CaLa2Al2TiO9 (P3c1) | r²SCAN | formation energy: -3.55 eV/atom